Computed values

ordered In1.5Al1.5As2Bi (No. 8); PET-OMAD-S (machine-learned potential); energy of formation -0.1 eV per atom
HfZrTiWS8 (No. 10); rev-vdW-DF2; energy of formation -1.3 eV per atom
LaSiO (R-3m); r²SCAN; energy of formation -2.3 eV per atom
HfCrAu6 (No. 123); r²SCAN-L (remark: not the ground state); energy of formation -0.1 eV per atom
Sc4SiGeSe2 (P2/m); PBEsol; energy of formation -1.3 eV per atom
RuAuCu4 (Pmmm); r²SCAN; energy of formation 0.1 eV per atom
B2 VRu (No. 221), initially P4/mmm; MS2 (remark: doubtful: it includes the strain energy of another functional's geometry); energy of formation -0.3 eV per atom
Zn4SSe3 (Pmn21); LDA; energy of formation -0.6 eV per atom
BaYBS4 (C2/m); HSE06; energy of formation -1.7 eV per atom
H8N2ClF (No. 216); r²SCAN+D3(BJ) (remark: doubtful: it includes the strain energy of another functional's geometry); energy of formation -0.8 eV per atom
ZrNi6Zn (No. 187); r²SCAN; energy of formation -0.2 eV per atom
BaRuGeO6 (P312); PBEsol; energy of formation -1.7 eV per atom
Sr2Co3Sb4 (No. 115); HSE06 (remark: doubtful: it includes the strain energy of another functional's geometry); energy of formation -0.4 eV per atom
YScTl2S4 (No. 10); PBEsol; energy of formation -1.4 eV per atom
NiSn2 (No. 140); PBEsol; energy of formation -0.2 eV per atom
Ca2RuRhO6 (No. 12); PBEsol; energy of formation -1.9 eV per atom